Relaxed structures from a DFT study of these cases:
- C on O's site with added F near the interface of amorphous HfO2 on amorphous InGaZnO4
- C on O's site near the interface of amorphous HfO2 on amorphous InGaZnO4

They can include metastable forms and reference structures, such as a clean host or a free molecule. Learned potentials proposed many of the starting structures, and made any amorphous part.

A periodic cell (CGa20Hf40In20O159Zn20, charge +4), relaxed in HSE06:
260
Lattice="11 0 0 0 11 0 0 0 26.3517" pbc="T T T"
O 7.899 1.031 0.057
O 6.057 8.419 0.075
In 1.713 9.339 0.251
O 4.388 5.698 0.411
O 5.2 0.108 0.453
O 3.425 8.284 0.647
Ga 0.861 4.366 0.711
O 10.33 5.58 0.773
In 9.502 2.164 0.9
Zn 5.233 2.034 1.019
O 0.197 7.946 1.167
Zn 6.977 7.505 1.543
O 7.652 9.775 1.517
O 7.16 5.432 1.722
In 4.848 9.604 1.781
In 1.877 1.069 1.89
In 9.698 9.533 1.89
O 0.756 10.286 1.876
O 0.831 2.907 2.009
O 1.814 5.45 1.954
Zn 7.272 0.582 2.097
Ga 9.008 5.518 2.14
In 3.627 6.614 2.104
O 3.651 2.192 2.199
O 6.626 2.419 2.378
O 8.733 7.431 2.367
O 9.239 3.687 2.59
Ga 0.684 6.841 2.572
O 9.256 0.884 2.656
O 5.314 7.777 2.697
O 3.229 10.518 2.738
Zn 2.893 3.812 2.844
Zn 6.173 4.2 2.951
O 2.051 7.84 3.251
O 5.835 10.864 3.436
O 4.472 4.941 3.471
O 10.436 5.947 3.62
Ga 1.737 9.683 3.556
Zn 4.239 0.994 3.7
In 0.072 3.872 3.766
Zn 8.184 2.486 3.851
O 10.266 9.275 3.949
O 1.218 0.641 4.07
O 1.955 4.069 4.549
In 9.073 7.59 4.546
In 10.194 0.358 4.554
In 5.829 7.278 4.599
O 7.478 6.038 4.755
Ga 6.794 10.422 4.907
O 6.764 3.3 5.016
O 7.262 8.699 5.006
O 10.125 2.673 5.136
O 8.171 0.672 5.243
O 3.93 6.841 5.217
O 2.396 9.645 5.346
O 3.766 1.799 5.418
In 3.614 4.8 5.481
In 2.057 0.658 6.046
Zn 5.502 2.152 6.05
Ga 7.17 4.764 6.039
Ga 3.092 8.169 6.121
O 5.957 0.126 6.428
O 0.035 10.685 6.433
O 9.843 7.507 6.495
Zn 0.293 8.777 6.756
Ga 10.592 3.136 6.859
O 5.533 5.174 6.859
O 4.729 8.636 6.919
Ga 7.8 0.993 7.075
O 1.786 7.595 7.227
O 1.011 1.992 7.422
O 0.082 4.838 7.366
O 8.394 4.848 7.386
O 3.107 4.542 7.506
Ga 9.724 6.112 7.646
Zn 5.621 7.104 7.637
Ga 4.809 10.302 7.633
O 9.267 2.135 7.731
O 6.574 2.274 7.721
Zn 1.676 5.842 7.97
O 8.484 10.584 8.032
O 3.082 10.925 7.951
In 10.446 0.377 8.306
Zn 2.328 2.963 8.366
Ga 4.749 4.596 8.608
O 7.226 7.368 8.652
O 0.588 9.556 8.868
In 7.933 3.435 8.97
O 4.135 2.844 9.23
O 4.584 6.436 9.185
O 5.738 10.536 9.216
In 7.587 9.265 9.272
Zn 5.717 1.527 9.42
O 10.216 6.786 9.385
Ga 2.29 9.999 9.364
O 6.284 4.506 9.753
O 2.121 5.963 9.902
O 9.567 4.03 10.048
O 3.671 9.019 10.035
Ga 10.841 8.413 10.136
O 10.332 0.814 10.288
O 1.51 3.149 10.261
O 7.443 1.874 10.4
In 6.394 6.528 10.437
Ga 3.324 7.241 10.418
Zn 10.697 2.613 10.689
O 9.242 9.187 10.68
O 2.147 0.272 10.833
Ga 9.713 5.648 10.806
In 3.293 2.267 11.112
O 6.518 8.82 11.094
Ga 5.024 10.059 11.067
Ga 1.638 4.787 11.17
O 1.318 8.174 11.203
O 4.956 1.065 11.329
In 8.715 0.594 11.543
O 8.189 6.32 11.547
O 4.558 6.745 11.824
Zn 6.373 2.673 11.899
O 0.105 5.35 12.002
C 1.688 0.256 12.054
O 3.072 4.11 12.156
In 8.35 8.352 12.457
O 0.926 10.43 12.545
O 2.112 1.285 12.745
O 4.386 9.605 12.737
Ga 4.363 5.207 12.818
O 5.902 4.222 12.966
Ga 1.075 8.374 13.033
O 7.596 1.827 13.104
In 9.747 2.786 13.222
O 8.322 10.384 13.204
Zn 5.393 8.11 13.363
O 1.848 6.678 13.541
O 10.282 8.202 13.493
Zn 7.453 5.528 13.553
O 7.06 7.405 13.728
O 9.257 4.696 13.887
O 0.737 3.509 14.121
Hf 0.286 5.443 14.173
Zn 9.864 9.867 14.437
Zn 3.677 9.971 14.44
O 4.237 5.612 14.622
O 1.916 8.866 14.746
Hf 7.328 0.854 14.809
Hf 1.952 1.968 14.819
Hf 2.921 7.093 15.303
O 4.601 8.314 15.315
O 0.274 10.874 15.362
O 3.166 0.464 15.458
O 5.8 2.127 15.464
O 8.895 2.386 15.454
O 7.05 4.905 15.48
Hf 5.239 4.058 15.569
O 5.906 10.619 15.638
O 3.208 3.154 15.767
O 1.633 5.581 15.845
O 10.152 5.961 15.825
O 8.666 10.784 15.815
Hf 8.892 4.403 16.088
O 0.853 2.038 16.415
Hf 10.032 1.077 16.616
Hf 4.687 0.896 16.839
Hf 1.042 9.563 16.774
O 7.529 7.68 16.948
Hf 5.973 8.926 16.871
O 2.257 7.81 17.144
O 10.623 8.137 17.167
O 10.841 4.154 17.447
Hf 0.478 6.279 17.415
O 5.303 4.378 17.482
Hf 1.871 3.348 17.648
O 8.203 4.653 17.899
O 10.369 10.529 17.891
O 5.068 7.49 17.983
O 4.711 10.148 18.027
O 6.058 1.517 18.145
O 3.499 2.11 18.203
Hf 6.691 6.061 18.247
Hf 8.879 8.639 18.249
O 2.123 10.377 18.181
O 9.37 1.882 18.345
O 7.343 9.941 18.399
O 2.025 5.183 18.564
Hf 3.435 8.535 18.997
O 1.072 2.248 19.072
Hf 5.271 3.204 19.271
Hf 9.958 3.691 19.289
O 10.542 6.023 19.27
O 8.072 7.117 19.343
Hf 9.875 0.397 19.743
Hf 2.587 0.829 19.748
O 1.59 7.834 19.697
Hf 6.393 0.307 19.833
O 5.817 5.263 19.812
O 9.906 9.08 19.97
O 6.857 2.485 20.316
O 4.598 1.286 20.369
O 8.628 4.625 20.432
Hf 1.371 5.835 20.402
O 3.15 9.951 20.492
O 0.654 0.103 20.64
O 4.205 7.588 20.614
O 8.188 0.081 20.775
O 9.806 2.161 20.811
O 4.107 3.808 20.794
O 0.375 4.15 20.832
Hf 9.234 6.482 20.963
Hf 0.677 9.08 21.127
O 6.044 9.913 21.415
O 2.332 1.952 21.471
Hf 4.653 5.72 21.614
O 0.115 7.017 21.732
Hf 0.467 2.335 21.933
Hf 7.602 3.591 21.861
O 8.03 7.762 21.92
O 2.53 5.941 22
Hf 4.205 9.212 22.227
O 6.499 5.22 22.301
Hf 4.165 2.336 22.365
Hf 7.949 9.72 22.384
O 2.099 8.688 22.544
O 10.12 9.554 22.567
O 4.073 0.21 22.828
O 8.902 5.434 22.805
O 6.19 2.46 22.933
O 5.09 7.383 23.056
O 4.148 4.293 23.209
O 8.745 2.855 23.364
O 0.593 0.853 23.468
Hf 1.558 6.974 23.481
O 0.451 3.435 23.585
Hf 7.248 6.705 23.574
O 8.521 0.063 23.988
O 7.242 8.761 24.076
O 3.296 2.113 24.321
Hf 9.699 4.41 24.44
Hf 10.402 10.447 24.404
O 3.968 9.25 24.469
O 6.133 0.313 24.572
Hf 7.295 2.01 24.636
O 0.096 6.04 24.552
O 2.962 6.339 24.703
Hf 4.138 0.219 24.862
O 5.905 5.859 24.896
O 0.643 8.635 24.895
Hf 1.219 2.048 25.034
Hf 3.983 4.343 25.175
O 8.543 6.357 25.176
Hf 4.591 7.432 25.297
O 8.23 3.618 25.691
O 5.566 3.088 25.754
Hf 10.185 7.29 25.849
Hf 7.291 10.025 25.769
O 10.812 0.776 25.947
O 9.314 9.235 25.892
O 10.746 3.289 25.959
O 2.247 3.707 26.01
O 2.387 0.378 26.109
Zn 6.773 4.788 26.292

A periodic cell (CGa20Hf40In20O159Zn20, charge +3, net moment 1 μB), relaxed in HSE06:
260
Lattice="11 0 0 0 11 0 0 0 26.3517" pbc="T T T"
O 7.921 1.054 0.055
O 6.058 8.415 0.086
In 1.715 9.333 0.249
O 5.221 0.101 0.45
O 4.376 5.703 0.421
Ga 0.829 4.361 0.704
O 3.422 8.278 0.66
O 10.307 5.572 0.776
In 9.569 2.113 0.931
Zn 5.239 2.034 1.019
O 0.185 7.94 1.172
O 7.659 9.773 1.51
Zn 6.971 7.497 1.567
O 7.155 5.419 1.729
In 4.859 9.591 1.778
In 1.877 1.054 1.884
O 1.798 5.431 1.947
In 9.698 9.525 1.911
O 0.763 10.271 1.877
O 0.767 2.865 1.976
Zn 7.287 0.59 2.067
In 3.633 6.597 2.14
O 3.637 2.184 2.17
Ga 9 5.504 2.151
O 6.622 2.402 2.392
O 8.729 7.419 2.379
O 9.287 0.83 2.646
O 9.224 3.668 2.611
Ga 0.677 6.827 2.571
O 5.317 7.77 2.728
O 3.24 10.513 2.72
Zn 2.888 3.804 2.814
Zn 6.184 4.187 2.97
O 2.051 7.822 3.242
O 4.462 4.886 3.446
O 5.838 10.864 3.39
O 10.431 5.931 3.624
Ga 1.761 9.672 3.553
Zn 4.248 1 3.68
In 0.061 3.847 3.769
Zn 8.182 2.461 3.876
O 10.284 9.251 3.958
O 1.25 0.621 4.073
O 1.943 4.044 4.511
In 10.227 0.336 4.568
In 9.086 7.571 4.569
In 5.818 7.318 4.662
O 7.46 6.055 4.809
Ga 6.833 10.431 4.834
O 6.764 3.305 5.013
O 7.3 8.714 4.956
O 10.154 2.621 5.143
O 8.191 0.688 5.199
O 3.909 6.758 5.158
O 2.462 9.618 5.317
O 3.777 1.844 5.38
In 3.62 4.709 5.471
Zn 5.515 2.127 6.05
In 2.102 0.627 6.055
Ga 7.168 4.75 6.065
Ga 3.082 8.094 6.067
O 5.974 0.097 6.341
O 0.086 10.653 6.426
O 9.837 7.486 6.529
O 4.785 8.532 6.795
Zn 0.32 8.754 6.783
Ga 10.597 3.069 6.881
O 5.531 5.121 6.894
Ga 7.823 0.935 7.058
O 1.763 7.511 7.138
O 0.051 4.782 7.353
O 8.385 4.783 7.418
O 1.025 1.941 7.475
O 3.091 4.492 7.477
Ga 4.887 10.196 7.539
O 9.259 2.082 7.734
O 6.57 2.183 7.72
Ga 9.703 6.07 7.663
Zn 5.624 7.047 7.668
O 3.196 10.91 7.839
Zn 1.658 5.774 7.91
O 8.566 10.48 7.891
In 10.483 0.301 8.33
Zn 2.342 2.927 8.434
Ga 4.747 4.583 8.633
O 7.279 7.243 8.61
O 0.783 9.613 8.894
In 7.9 3.357 8.99
O 5.902 10.344 9.071
O 4.155 2.889 9.224
O 4.585 6.395 9.214
In 7.715 9.148 9.161
Zn 5.522 1.367 9.319
O 10.284 6.713 9.379
Ga 2.518 10.297 9.489
O 2.105 5.87 9.838
O 6.305 4.489 9.853
O 3.643 8.914 9.977
Ga 10.99 8.382 10.067
O 10.017 0.866 10.233
O 9.512 3.933 10.153
O 1.575 3.065 10.335
O 7.098 1.864 10.414
Ga 3.222 7.194 10.426
O 4.048 0.441 10.48
In 6.398 6.53 10.462
O 9.343 9.084 10.562
Zn 10.771 2.518 10.71
Ga 9.734 5.601 10.814
O 1.532 0.143 10.95
Ga 5.016 9.829 10.932
O 6.588 8.697 10.999
Ga 1.63 4.743 11.152
O 1.353 8.017 11.241
In 3.53 2.366 11.268
In 8.463 0.748 11.529
O 8.228 6.306 11.57
Zn 6.318 3.043 11.828
O 4.503 6.856 11.844
O 0.124 5.303 12.038
C 1.831 0.167 12.166
O 3.023 4.251 12.253
In 8.419 8.403 12.35
O 2.127 1.311 12.729
O 4.774 9.815 12.779
Ga 4.311 5.363 12.873
O 1.865 10.164 12.925
O 7.468 1.981 13.058
O 5.921 4.472 13.07
Ga 1.116 8.325 13.066
O 8.227 10.465 13.134
In 9.76 2.778 13.238
O 10.314 8.427 13.398
Zn 5.566 8.255 13.505
Zn 7.562 5.642 13.571
O 1.866 6.676 13.65
O 7.227 7.522 13.762
O 9.327 4.699 13.924
O 0.776 3.399 14.198
Hf 0.393 5.333 14.214
Zn 3.614 9.95 14.308
Zn 9.857 9.998 14.366
Hf 7.303 0.879 14.731
O 4.215 5.648 14.707
Hf 1.897 1.763 14.877
O 1.831 8.769 14.942
O 0.327 0.007 15.278
O 4.592 8.379 15.32
O 5.834 2.196 15.403
O 8.862 2.429 15.45
Hf 2.941 7.112 15.441
Hf 5.322 4.137 15.51
O 7.103 5.006 15.511
O 3.116 0.28 15.564
O 5.9 10.722 15.69
O 8.685 10.832 15.725
O 3.296 2.903 15.803
O 10.239 5.99 15.802
O 1.715 5.489 15.953
Hf 8.943 4.446 16.106
O 0.843 2.04 16.504
Hf 10.007 1.13 16.605
Hf 4.646 1.101 16.746
Hf 1.051 9.593 16.765
Hf 5.949 9.052 16.943
O 7.484 7.749 16.957
O 10.634 8.16 17.182
O 2.248 7.8 17.26
O 10.816 4.183 17.445
O 5.303 4.412 17.444
Hf 0.493 6.3 17.448
Hf 1.885 3.392 17.633
O 10.344 10.562 17.84
O 8.206 4.712 17.899
O 5.033 7.558 17.982
O 6.016 1.58 18.122
Hf 6.679 6.108 18.214
Hf 8.885 8.657 18.233
O 4.743 10.237 18.174
O 2.106 10.371 18.218
O 9.35 1.917 18.331
O 3.481 2.173 18.258
O 7.375 10.002 18.366
O 2.01 5.196 18.62
Hf 3.416 8.587 19.029
O 1.067 2.337 19.098
Hf 5.253 3.258 19.266
Hf 9.964 3.714 19.299
O 10.533 6.045 19.279
O 8.068 7.149 19.333
Hf 9.821 0.408 19.724
Hf 6.314 0.313 19.78
Hf 2.564 0.873 19.755
O 5.782 5.321 19.783
O 1.577 7.853 19.75
O 9.905 9.135 19.951
O 6.823 2.527 20.304
O 4.57 1.31 20.387
O 8.616 4.65 20.429
Hf 1.348 5.856 20.439
O 0.606 0.164 20.635
O 4.191 7.639 20.641
O 3.056 9.985 20.552
O 8.129 0.1 20.748
O 9.773 2.175 20.792
O 4.104 3.842 20.808
O 0.332 4.181 20.878
Hf 9.216 6.505 20.967
Hf 0.69 9.132 21.13
O 6.005 9.926 21.405
O 2.317 1.978 21.489
Hf 4.64 5.753 21.617
O 0.089 7.049 21.75
Hf 7.588 3.607 21.847
Hf 0.437 2.332 21.924
O 8.007 7.79 21.914
O 2.522 5.971 22.021
Hf 4.181 9.236 22.249
O 6.487 5.246 22.284
Hf 4.157 2.361 22.37
Hf 7.915 9.751 22.367
O 2.073 8.716 22.581
O 10.096 9.581 22.556
O 4.066 0.234 22.844
O 8.88 5.459 22.806
O 6.187 2.484 22.939
O 5.074 7.4 23.07
O 4.139 4.314 23.22
O 8.763 2.852 23.321
O 0.581 0.854 23.464
Hf 1.534 6.997 23.499
O 0.448 3.433 23.583
Hf 7.226 6.728 23.577
O 8.511 0.09 23.979
O 7.219 8.789 24.068
O 3.288 2.134 24.33
Hf 9.686 4.415 24.418
Hf 10.387 10.447 24.396
O 3.966 9.269 24.488
O 6.134 0.333 24.572
Hf 7.321 2.014 24.615
O 0.077 6.043 24.56
O 2.94 6.359 24.719
Hf 4.141 0.24 24.873
O 5.888 5.871 24.898
O 0.629 8.635 24.901
Hf 1.211 2.055 25.023
Hf 3.968 4.347 25.184
O 8.519 6.396 25.175
Hf 4.575 7.437 25.312
O 8.186 3.662 25.614
O 5.543 3.098 25.767
Hf 7.281 10.034 25.77
O 10.824 0.766 25.945
O 10.711 3.285 25.944
Hf 10.164 7.295 25.856
O 9.302 9.243 25.877
O 2.22 3.715 26.009
O 2.389 0.376 26.109
Zn 6.747 4.792 26.295

A periodic cell (CGa20Hf40In20O159Zn20, charge +2), relaxed in HSE06:
260
Lattice="11 0 0 0 11 0 0 0 26.3517" pbc="T T T"
O 7.917 1.054 0.052
O 6.052 8.405 0.086
In 1.71 9.322 0.246
O 5.215 0.093 0.449
O 4.368 5.698 0.421
Ga 0.82 4.353 0.699
O 3.418 8.27 0.66
O 10.301 5.565 0.782
In 9.572 2.103 0.933
Zn 5.239 2.028 1.021
O 0.179 7.934 1.168
O 7.65 9.77 1.508
Zn 6.967 7.489 1.57
O 7.152 5.41 1.733
In 4.855 9.583 1.781
In 1.871 1.046 1.884
O 1.794 5.42 1.937
In 9.691 9.524 1.909
O 0.757 10.266 1.866
O 0.75 2.852 1.965
Zn 7.287 0.587 2.069
O 3.631 2.173 2.162
Ga 8.995 5.497 2.158
In 3.632 6.589 2.151
O 6.624 2.398 2.384
O 8.729 7.416 2.372
O 9.291 0.811 2.637
O 9.219 3.657 2.615
Ga 0.67 6.814 2.56
O 5.319 7.766 2.731
O 3.232 10.501 2.719
Zn 2.892 3.796 2.808
Zn 6.189 4.178 2.99
O 2.043 7.813 3.223
O 4.459 4.878 3.433
O 5.833 10.86 3.384
Ga 1.743 9.661 3.549
O 10.426 5.922 3.619
Zn 4.24 0.988 3.681
In 0.061 3.838 3.77
Zn 8.182 2.456 3.888
O 10.295 9.248 3.947
O 1.247 0.622 4.064
O 1.945 4.043 4.495
In 10.227 0.333 4.571
In 9.091 7.572 4.57
In 5.817 7.324 4.674
O 7.464 6.059 4.804
Ga 6.83 10.435 4.833
O 7.308 8.72 4.936
O 6.758 3.309 4.999
O 10.158 2.615 5.146
O 3.891 6.766 5.118
O 8.188 0.695 5.189
O 2.433 9.604 5.309
O 3.774 1.835 5.37
In 3.618 4.717 5.467
In 2.097 0.624 6.057
Zn 5.501 2.131 6.068
Ga 7.171 4.748 6.062
Ga 3.08 8.091 6.061
O 5.969 0.099 6.331
O 0.082 10.656 6.419
O 9.848 7.49 6.522
O 5.513 5.13 6.833
O 4.799 8.534 6.753
Zn 0.336 8.757 6.803
Ga 10.598 3.07 6.89
Ga 7.824 0.948 7.058
O 1.774 7.497 7.141
O 0.049 4.789 7.325
O 8.387 4.775 7.411
O 1.027 1.943 7.487
O 3.08 4.467 7.459
Ga 4.881 10.195 7.527
Zn 5.622 7.042 7.648
O 9.26 2.084 7.733
O 6.576 2.188 7.712
Ga 9.697 6.068 7.652
O 3.179 10.871 7.801
Zn 1.662 5.751 7.908
O 8.566 10.483 7.872
In 10.483 0.306 8.328
Zn 2.359 2.894 8.482
Ga 4.753 4.558 8.597
O 7.271 7.268 8.584
O 0.782 9.614 8.871
In 7.896 3.344 9.033
O 4.561 6.383 9.15
O 5.888 10.357 9.061
O 4.171 2.866 9.188
In 7.7 9.169 9.152
Zn 5.505 1.375 9.354
O 10.272 6.719 9.364
Ga 2.532 10.303 9.499
O 6.318 4.541 9.736
O 2.091 5.835 9.836
Ga 10.984 8.388 10.045
O 3.633 8.871 9.956
O 9.552 3.936 10.133
O 10.003 0.886 10.219
O 3.947 0.368 10.444
O 7.092 1.856 10.431
O 1.622 3.044 10.382
In 6.394 6.526 10.43
Ga 3.24 7.146 10.374
O 9.341 9.103 10.543
Zn 10.812 2.506 10.715
Ga 9.743 5.604 10.805
Ga 4.986 9.806 10.923
O 1.44 0.08 10.97
O 6.588 8.704 10.985
Ga 1.639 4.728 11.18
O 1.328 7.993 11.215
In 3.657 2.366 11.384
In 8.457 0.758 11.52
O 8.231 6.315 11.556
O 4.537 6.807 11.777
Zn 6.089 2.811 12.066
O 0.117 5.316 12.051
C 1.79 0.136 12.165
In 8.428 8.42 12.326
O 2.929 4.331 12.4
O 2.025 1.284 12.733
O 4.801 9.811 12.784
Ga 4.322 5.37 12.873
O 1.938 10.118 12.911
Ga 1.122 8.339 13.025
O 7.521 1.987 13.094
O 8.237 10.481 13.144
In 9.758 2.818 13.201
O 5.946 4.5 13.19
O 10.328 8.455 13.383
Zn 7.589 5.668 13.549
Zn 5.63 8.32 13.585
O 1.862 6.744 13.687
O 7.272 7.548 13.772
O 9.321 4.718 13.944
O 0.75 3.417 14.243
Hf 0.417 5.358 14.211
Zn 3.607 9.979 14.294
Zn 9.892 10.022 14.351
O 4.25 5.747 14.712
Hf 7.35 0.879 14.759
Hf 1.902 1.792 14.846
O 1.861 8.823 14.991
O 0.364 0.038 15.261
O 5.9 2.286 15.347
Hf 5.389 4.237 15.449
O 4.609 8.457 15.36
O 3.17 0.346 15.539
O 8.877 2.439 15.472
Hf 2.958 7.159 15.464
O 7.145 5.131 15.612
O 8.736 10.833 15.732
O 3.345 2.936 15.768
O 10.27 6.006 15.805
O 5.914 10.798 15.772
O 1.745 5.511 15.961
Hf 8.981 4.455 16.113
O 0.893 2.041 16.511
Hf 10.051 1.146 16.604
Hf 4.652 1.299 16.63
Hf 1.076 9.611 16.777
O 7.474 7.774 16.96
Hf 5.952 9.079 17.003
O 10.654 8.172 17.181
O 2.254 7.802 17.292
O 10.831 4.187 17.442
O 5.329 4.372 17.423
Hf 0.519 6.316 17.453
Hf 1.897 3.411 17.64
O 10.406 10.586 17.843
O 8.254 4.671 17.93
O 5.027 7.5 17.939
O 5.971 1.542 18.116
O 3.487 2.197 18.24
Hf 6.681 6.077 18.165
Hf 8.904 8.637 18.227
O 2.193 10.382 18.193
O 9.352 1.913 18.323
O 7.457 10.034 18.356
O 4.854 10.085 18.446
O 2.018 5.21 18.635
Hf 3.437 8.555 19.05
O 1.091 2.349 19.101
Hf 5.257 3.252 19.258
Hf 9.931 3.721 19.282
O 10.527 6.051 19.272
O 8.064 7.132 19.312
Hf 9.776 0.398 19.714
Hf 2.558 0.871 19.742
Hf 6.258 0.244 19.758
O 5.781 5.319 19.755
O 1.565 7.845 19.761
O 9.909 9.122 19.947
O 6.818 2.539 20.29
O 4.548 1.298 20.389
O 8.615 4.66 20.448
Hf 1.328 5.851 20.449
O 0.578 0.177 20.612
O 2.972 9.963 20.589
O 4.192 7.623 20.657
O 8.093 0.08 20.751
O 9.748 2.17 20.777
O 4.106 3.837 20.804
O 0.314 4.174 20.872
Hf 9.206 6.519 20.961
Hf 0.712 9.146 21.124
O 5.98 9.906 21.434
O 2.306 1.972 21.49
Hf 4.635 5.739 21.61
Hf 7.573 3.597 21.835
O 0.08 7.045 21.757
Hf 0.42 2.321 21.902
O 7.986 7.79 21.907
O 2.514 5.961 22.023
O 6.478 5.242 22.278
Hf 4.158 9.231 22.269
Hf 4.144 2.352 22.364
Hf 7.9 9.75 22.368
O 2.058 8.703 22.608
O 10.087 9.583 22.551
O 8.87 5.474 22.816
O 4.051 0.228 22.851
O 6.176 2.475 22.936
O 5.061 7.393 23.083
O 4.131 4.306 23.217
O 8.754 2.844 23.308
O 0.571 0.845 23.453
Hf 1.518 6.982 23.5
O 0.433 3.421 23.57
Hf 7.216 6.725 23.578
O 8.503 0.088 23.981
O 7.216 8.782 24.074
O 3.28 2.13 24.33
Hf 9.674 4.408 24.405
Hf 10.38 10.438 24.389
O 3.959 9.267 24.497
O 6.127 0.327 24.572
Hf 7.317 2.007 24.608
O 0.063 6.032 24.569
O 2.928 6.35 24.721
Hf 4.133 0.24 24.88
O 5.878 5.858 24.897
O 0.614 8.625 24.903
Hf 1.198 2.051 25.01
Hf 3.961 4.34 25.182
O 8.502 6.397 25.186
Hf 4.566 7.426 25.315
O 8.172 3.662 25.596
O 5.533 3.09 25.767
Hf 7.273 10.029 25.771
O 10.817 0.763 25.935
O 10.699 3.281 25.935
Hf 10.15 7.288 25.86
O 9.295 9.242 25.879
O 2.209 3.709 26
O 2.38 0.369 26.105
Zn 6.739 4.786 26.299
